transition-state theory on r2SCAN+rVV10 predicts that a single Cu adatom on Cu(111) with 25% of the surface-layer atoms replaced by Pb (remark: not checked against measurements; the added element's arrangement is assumed) has an adatom hop rate per path along the easy diffusion direction at 25 °C of 7800 s⁻¹, an adatom hop rate per path along the easy diffusion direction at 100 °C of 400000 s⁻¹, an adatom hop rate per path along the easy diffusion direction at 250 °C of 3.6e+07 s⁻¹ and an adatom hop rate per path along the easy diffusion direction at 400 °C of 4.3e+08 s⁻¹.
transition-state theory on r2SCAN+rVV10 gives a single Co atom adsorbed on clean orthorhombic NiSi(010) (Pnma axes, b shortest) (remark: this method missed its lab check on barriers; functionals disagree on its spin; the thin slab distorts; the surface is metastable, as it has a lower form) an adatom hop rate per path along the easy diffusion direction at 25 °C of 4.3e-08 s⁻¹, an adatom hop rate per path along the easy diffusion direction at 100 °C of 0.00051 s⁻¹, an adatom hop rate per path along the easy diffusion direction at 250 °C of 23 s⁻¹ and an adatom hop rate per path along the easy diffusion direction at 400 °C of 8600 s⁻¹.
transition-state theory on RPBE gives Al/Ni(111) (single adatom) (remark: the same calculation in r2SCAN+rVV10 missed its lab check on barriers; only a scale, as the barrier is under 3 kT) an adatom hop rate per path along the easy diffusion direction at 25 °C of 2e+11 s⁻¹, an adatom hop rate per path along the easy diffusion direction at 100 °C of 3.4e+11 s⁻¹, an adatom hop rate per path along the easy diffusion direction at 250 °C of 6.3e+11 s⁻¹ and an adatom hop rate per path along the easy diffusion direction at 400 °C of 8.8e+11 s⁻¹.
transition-state theory on r2SCAN+rVV10 gives S/Mo(110) (single adatom) (remark: this method missed its lab check on barriers) an adatom hop rate per path along the easy diffusion direction at 25 °C of 1.6 s⁻¹, an adatom hop rate per path along the easy diffusion direction at 100 °C of 440 s⁻¹, an adatom hop rate per path along the easy diffusion direction at 250 °C of 260000 s⁻¹ and an adatom hop rate per path along the easy diffusion direction at 400 °C of 8.9e+06 s⁻¹.
transition-state theory on PBEsol with r2SCAN+rVV10's prefactor gives Mo/Ir(100) (single adatom) (remark: the same calculation in r2SCAN+rVV10 missed its lab check on barriers) an adatom hop rate per path along the easy diffusion direction at 25 °C of 3.1e-11 s⁻¹, an adatom hop rate per path along the easy diffusion direction at 100 °C of 1.3e-06 s⁻¹, an adatom hop rate per path along the easy diffusion direction at 250 °C of 0.26 s⁻¹ and an adatom hop rate per path along the easy diffusion direction at 400 °C of 220 s⁻¹.
transition-state theory on PBEsol with r2SCAN+rVV10's prefactor gives Mn/Al(111) (single adatom) (remark: the same calculation in r2SCAN+rVV10 missed its lab check on barriers; only a scale, as the barrier is under 3 kT) an adatom hop rate per path along the easy diffusion direction at 25 °C of 4.2e+11 s⁻¹, an adatom hop rate per path along the easy diffusion direction at 100 °C of 5.8e+11 s⁻¹, an adatom hop rate per path along the easy diffusion direction at 250 °C of 8.5e+11 s⁻¹ and an adatom hop rate per path along the easy diffusion direction at 400 °C of 1.1e+12 s⁻¹.
transition-state theory on PBEsol with r2SCAN+rVV10's prefactor predicts that Sn/Ag(111) (single adatom) (remark: the same calculation in r2SCAN+rVV10 missed its lab check on barriers; only a scale, as the barrier is under 3 kT) has an adatom hop rate per path along the easy diffusion direction at 25 °C of 8.9e+10 s⁻¹, an adatom hop rate per path along the easy diffusion direction at 100 °C of 1.5e+11 s⁻¹, an adatom hop rate per path along the easy diffusion direction at 250 °C of 2.8e+11 s⁻¹ and an adatom hop rate per path along the easy diffusion direction at 400 °C of 3.9e+11 s⁻¹.
transition-state theory on PBEsol with r2SCAN+rVV10's prefactor predicts that a single W adatom on Ta(110) with Sn in a quarter of its top layer (remark: not checked against measurements; the added element's arrangement is assumed) has an adatom hop rate per path along the easy diffusion direction at 25 °C of 4.9e-20 s⁻¹, an adatom hop rate per path along the easy diffusion direction at 100 °C of 1.3e-13 s⁻¹, an adatom hop rate per path along the easy diffusion direction at 250 °C of 2.8e-06 s⁻¹ and an adatom hop rate per path along the easy diffusion direction at 400 °C of 0.032 s⁻¹.